Simulation summary

compound & system & theory & remark & electric field in the film perpendicular to the interfaces (positive in the polarisation direction) [MV/cm] \\
\hline
tetragonal BaTiO3(001) film (space group P4mm) between two short-circuited SrO-terminated SrRuO3(001) electrodes & single-domain TiO2-terminated slab, 25 cation layers thick, cubic perovskite SrRuO3 constrained to the slab's in-plane lattice, abrupt contacts & TASK on r2SCAN+rVV10 geometries & not checked against measurements; a band edge is near the Fermi level in r2SCAN+rVV10, so carriers may spill into the film & -2.1 \\
short-circuited Mo(110)/Hf0.5Zr0.5O2(001)/Mo(110) capacitor with a polar Pca2_1 film & 10-cation-layer monodomain ordered-alloy film, abrupt interfaces, body-centered cubic molybdenum strained to match, cubic fluorite as the polarization reference & TASK on r2SCAN+rVV10 geometries & not checked against measurements & -0.9 \\
a shorted capacitor of wurtzite GaN (0001) between Zr(0001) electrodes & 8 cation planes thick, hcp Zr strained to fit the film, single domain & RPBE on r2SCAN+rVV10 geometries & not checked against measurements; an electrode reconstructed; an interface reacted & 6.7 \\
wurtzite-structured Al0.67Sc0.33N(0001) thin film with ruthenium (0001) top and bottom electrodes shorted together & t = 6 cation layers, cation-ordered alloy (minority species in zigzag chains), Ru (hcp) lattice-matched to the film by straining the metal, abrupt monodomain model & PBEsol on r2SCAN+rVV10 geometries & not checked against measurements; the film is so thin that its interfaces distort its middle & 3.9 \\
KNbO3(001) thin-film capacitor (polar tetragonal P4mm phase) with Rh-terminated RhAl(001) electrodes at zero bias (short circuit) & KO-terminated film of 17 cation planes, RhAl electrodes (CsCl structure) coherently strained to the film, sharp interfaces, monodomain & RPBE on r2SCAN+rVV10 geometries & not checked against measurements; the electrode is strained by up to 5.6%; carriers spilled into the film in r2SCAN+rVV10, so barriers and fields reflect a pinned band edge, not the interface & -2.6 \\
wurtzite Al0.67Sc0.33N(0001) capacitor with short-circuited Mo(110) electrodes & 8 cation planes thick, ordered alloy with zigzag chains of the rarer cation, bcc Mo strained to fit the film, abrupt single-domain model, with 1 N added for each outermost cation at its top interface, polarized away from the top interface & LDA on r2SCAN+rVV10 geometries & not checked against measurements; an electrode reconstructed & -4.4 \\
a shorted capacitor of polar (Pca21) Hf0.5Zr0.5O2 (111) between Co(0001) electrodes & 6 cation planes thick, ordered alloy, hcp Co strained to fit the film, abrupt single-domain model, polarization counted from cubic fluorite & r2SCAN+rVV10 & not checked against measurements & -0.1 \\
wurtzite Al0.67Sc0.33N(0001) capacitor with short-circuited Cu(111) electrodes & 8 cation layers, ordered zigzag chains of the minority cation, mismatch taken up by straining the fcc Cu, abrupt interfaces, no domain walls & RPBE on r2SCAN+rVV10 geometries & not checked against measurements & -1.5 \\
tetragonal KNbO3(001) film (space group P4mm) between two short-circuited NiO2-terminated LaNiO3(001) electrodes & single-domain KO-terminated slab, 17 cation layers thick, cubic perovskite LaNiO3 constrained to the slab's in-plane lattice, abrupt contacts & RPBE on r2SCAN+rVV10 geometries & not checked against measurements; sensitive to spin; carriers spilled into the film in r2SCAN+rVV10, so barriers and fields reflect a pinned band edge, not the interface & -2.0 \\
FE BaTiO3 (tetragonal, P4mm, (001) orientation) contacted on both sides by TiN(001) electrodes shorted together & 16 cation planes thick, ending in TiO2 below and BaO above, rock-salt TiN strained to fit the film, abrupt single-domain model, polarized toward the top interface & PBEsol on r2SCAN+rVV10 geometries & not checked against measurements; the electrode is strained by up to 6.1%; carriers spilled into the film in r2SCAN+rVV10, so barriers and fields reflect a pinned band edge, not the interface & -0.6 \\
FE KNbO3 (tetragonal, P4mm, (001) orientation) contacted on both sides by TiC(001) electrodes shorted together & 16 cation planes thick, ending in NbO2 below and KO above, rock-salt TiC strained to fit the film, abrupt single-domain model, polarized toward the top interface & TASK on r2SCAN+rVV10 geometries & not checked against measurements; the electrode is strained by up to 8.1%; sensitive to the k-mesh; carriers spilled into the film in r2SCAN+rVV10, so barriers and fields reflect a pinned band edge, not the interface & -2.5 \\
a shorted capacitor of wurtzite Al0.67Sc0.33N (0001) between Ti-ended TiN(111) electrodes & 8 cation planes thick, ordered alloy with zigzag chains of the rarer cation, rock-salt TiN strained to fit the film, abrupt single-domain model, with 1 N added for each outermost cation at its top interface, polarized toward the top interface & RPBE on r2SCAN+rVV10 geometries & not checked against measurements; the electrode is strained by up to 5.6% & 7.3 \\
short-circuited WSi2(001)/Hf0.5Zr0.5O2(001)/WSi2(001) capacitor with a ferroelectric Pca2_1 film and Si-terminated electrodes & 8 cation planes thick, ordered alloy, tetragonal WSi2 strained to fit the film, abrupt single-domain model, polarization counted from cubic fluorite & LDA on r2SCAN+rVV10 geometries & not checked against measurements & 3.1 \\
wurtzite Al0.67Sc0.33N(0001) capacitor with short-circuited Nb(110) electrodes & monodomain layer 8 cation planes thick, lower-fraction cation ordered into zigzag chains, abrupt junctions, bcc Nb strained to be commensurate with the layer & r2SCAN+rVV10 & not checked against measurements; the electrode is strained by up to 5.1% & 0.6 \\
short-circuited Ru(0001)/Hf0.5Zr0.5O2(111)/Ru(0001) capacitor with a polar Pca2_1 film & 6 cation planes thick, ordered alloy, hcp Ru strained to fit the film, abrupt single-domain model, polarization counted from cubic fluorite, with La in place of all the outermost cations and 1/2 O removed for each outermost cation at its top interface, polarized away from the top interface & r2SCAN+rVV10 & not checked against measurements & -3.2 \\
TiN/o-Hf0.5Zr0.5O2/TiN stack in short circuit ((001)-oriented Pca2_1 film, Ti-terminated (111) electrodes) & 8 cation planes thick, ordered alloy, at +2% biaxial strain, rock-salt TiN strained to fit the film, abrupt single-domain model, polarization counted from cubic fluorite & r2SCAN+rVV10 & not checked against measurements; a band edge is near the Fermi level in r2SCAN+rVV10, so carriers may spill into the film & -2.9 \\